Calculated properties

| Crystal | Space group | Case | Functional | Remark | Result |
|---|---|---|---|---|---|
| ZB GaAs | - | (Sn_Ga–O_As) defect complex, charge +1, spin 1/2, about C3v symmetry, nucleus: Sn with 3 As at 2.61 Å and 1 O at 2.97 Å, part of the defect and with the most spin | HSE06 hybrid DFT | this charge is never the stable one; the isotropic part lacks core polarization | smallest-magnitude principal value of the ¹¹⁹Sn hyperfine tensor -4430 MHz; principal ¹¹⁹Sn hyperfine coupling constant of intermediate magnitude -4430 MHz; largest-magnitude principal value of the ¹¹⁹Sn hyperfine tensor -5415 MHz |
| Zn-doped InSb (F-43m, 2.3×10²⁰ cm⁻³, 1.56% of In sites substituted) | - | periodically arranged neutral impurities, cell dimensions from r2SCAN+rVV10 for the undoped crystal, no spin-orbit interaction | LAK on r²SCAN geometries | the same calculation in HSE06 missed its lab check | optical bandgap increase with E_F lowered rigidly in the undoped host bands to give the same hole count 0.270 eV; Drude effective mass for an equal density of holes in the rigid bands of the undoped host 0.371 m_e; unscreened ħω_p (undoped host, rigid bands, same hole concentration) 0.916 eV |
| pristine Ag(111) | - | ordered monolayer of the carboxylic acid C7H5F9O2 (R-COOH → RCOO* + ½ H2, R = 1H,1H,2H,2H-perfluorohexyl) | BEEF-vdW on rev-vdW-DF2 geometries | this kind of calculation missed its lab check | most stable coverage by energy per molecule (among 2.32, 2.78 and 3.47) 3.47 molecules/nm² |
| HfO2/SiO2 dielectric stack on the (001) surface of Si0.5Ge0.5 constrained in plane to the Si lattice constant | - | model's 12 Hf atoms bonded to seven O in the amorphous HfO2 in a stack | PBEsol on HSE06 geometries | atoms' shifts narrowly missed their lab check; one small model of the interface; the alloy is an ordered stand-in; the frozen core made Hf's shifts 21% too large in test molecules | average Hf 4f binding-energy shift in the initial-state approximation, referenced to the mean of the hafnium atoms inside the amorphous HfO2 -0.02 eV; lowest initial-state Hf 4f BE shift with respect to the average line position inside the a-HfO2 -0.32 eV; highest initial-state contribution to the hafnium 4f binding-energy shift relative to the mean line inside the a-HfO2 0.38 eV |
| HfSiO4 | I41/amd | N on O's site next to a vacancy of O, in the lowest form on its migration path | DFT (PBEsol) | a rival form or path lies close; not checked against measurements | lowest principal value of the elastic dipole tensor for q = -1, E_F = E_VBM (positive = expansive) -3.7 eV; elastic dipole tensor, middle principal component, q = -1, E_F at VBM, positive if the defect expands the lattice -0.3 eV; elastic dipole tensor, max. principal value (q = -1, E_F at VBM, > 0 for expansion) -0.2 eV |
| hexagonal V2AlC | P63/mmc, No. 194 | mode I cleavage on (0001), MAX phase, separated at the V–Al interplanar gap (2.15 Å) | r2SCAN meta-GGA | not checked against measurements; r2SCAN probably overstates the clean faces' magnetism | relaxed W_sep (1×1 cell, total for the two surfaces) 5.00 J m⁻²; unrelaxed work of separation (both surfaces combined) 5.04 J m⁻²; theoretical cohesive strength for rigid-block separation 31.7 GPa; critical opening δ_c at peak cohesive stress 0.69 Å; rigid decohesion energy per bond crossing the cleavage plane 0.75 eV |
| gaseous Zr(tBu)Cl3 | - | name: (tert-butyl)trichlorozirconium | G0W0@ωB97X-D3(BJ)//ωB97X-D3(BJ) | not checked against measurements | binding energy of occupied level 7, counted from the highest, with levels of like energy grouped 13.7 eV; binding energy of occupied level 8, counted from the highest, with levels of like energy grouped 14.2 eV; binding energy of occupied level 9, counted from the highest, with levels of like energy grouped 15.5 eV; binding energy of occupied level 10, counted from the highest, with levels of like energy grouped 15.9 eV; binding energy of occupied level 11, counted from the highest, with levels of like energy grouped 18.3 eV; binding energy of occupied level 12, counted from the highest, with levels of like energy grouped 22.7 eV |
| Q³ α-cristobalite SiO2(101) surface (4.9 SiOH nm⁻²) | - | band of the antisymmetric N-C stretch of CH3 bonded to N (mixed with the rock of CH3 bonded to N; the lower in wavenumber of 2 such; one mode per cell) at the reacting site after the step O-Mo(NMe2)3* → O-MoH(NMe2)2* + MeN=CH2 (earlier: Mo(NMe2)4 binds at O-H and loses NMe2 as HNMe2), supercell cross-section 1.6 nm² | DFT (PBEsol) | not checked against measurements; the product may have lower forms; rough, from few k-points | infrared band strength per cell, summed over the two in-plane axes 0.3 km/mol |
| Na-doped monoclinic HfO2 (P21/c) with Na on 6.25% of cation sites and charge-compensating vacancies on 4.69% of O sites | - | relaxed lattice parameters and positions (zero stress), one Hf30Na2O61 SQS, no configurational averaging | r²SCAN+rVV10 | not checked against measurements | energy above the polar orthorhombic phase (Pca2_1) -33.4 meV per formula unit |
| decomposition of SiHI2* to SiI2* + H* over silicon-terminated Mo3Si(110) with preadsorbed oxygen (5.9 atoms/nm²) | - | cell cross-section 1.35 nm^2 | RPBE//rev-vdW-DF2 | - | ΔΔE_TS (covered − clean, each vs. gas phase) 0.72 eV |
| ordered Hf0.5Zr0.5O2 | P21, No. 4 | point defect Ba_Zr, ordered phase of the alloy, optimal growth conditions for incorporation, chemical potentials of -5.74 eV (Ba) and -9.04 eV (Zr) relative to their elemental references | r²SCAN with HSE06 band edges | not converged with the cell's size; not checked against measurements | charge-state 0 formation energy (E_F at the VB maximum) 5.28 eV; charge-state -2 formation energy (E_F at the VB maximum) 8.20 eV; ΔH_f (E_F = E_VBM + E_g/2) 2.49 eV |
| non-crystalline In-Ga oxide of metal composition In:Ga = 1:1 | - | O atom (bonded to 1 In and 2 Ga at 1.86 to 2.19 Å), defect-free, melt-quenched sample 7 | r2SCAN meta-GGA | such values missed their lab check; a learned potential made the glass | ¹⁷O quadrupole coupling C_Q (eQV_zz/h) 6.36 MHz; electric field gradient asymmetry parameter 0.40 |
| O vacancy near the interface of SiO2 on Si-strained Si0.5Ge0.5(001) | - | 0.9 Å into the Si0.5Ge0.5 from interface 1, total charge 0, reaction: Si-Si + HF → Si-F + H-Si | HSE06 hybrid DFT | one path at one site in one model; the reactants have a lower arrangement; not checked against measurements | IS energy referenced to the separated reactants, neutral site and gas-phase HF 0.17 eV |
| a free-standing (111) film of 3 cation layers cut from monoclinic (P21/c) HfO2 | - | with 4 × (O replaced by 2 F) on each face per 49 Å² cell | r²SCAN+rVV10 | not checked against measurements | expansion (+) or contraction (−) of the 1–2 cation layer spacing relative to bulk (numbering starts at the outermost layer, both faces averaged) 2.9 % |
| gaseous HfCp2H2 | - | name: bis(cyclopentadienyl)dihydridohafnium | binary-encounter-Bethe (BEB) theory on G0W0 levels//ωB97X-D3(BJ) | not checked against measurements | Maxwellian electron-impact ionization rate coefficient at T_e = 2 eV 1.3e-15 m³/s; Maxwellian electron-impact ionization rate coefficient at T_e = 3 eV 8.9e-15 m³/s; Maxwellian electron-impact ionization rate coefficient at T_e = 5 eV 5e-14 m³/s; Maxwellian electron-impact ionization rate coefficient at T_e = 10 eV 2.3e-13 m³/s |
| Cu | Fm-3m | Ta-Ta pair (Ta on Cu's site), 108-site supercell | r2SCAN meta-GGA | - | Ta–Ta separation in the most stable configuration found 2.68 Å |